{"compound": "ordered W0.5Mo0.5", "space_group": "Cmme, orthorhombic", "system": "+1% (100) biaxial strain", "method": "PBEsol", "atomic volume [A^3/atom]": 15.7}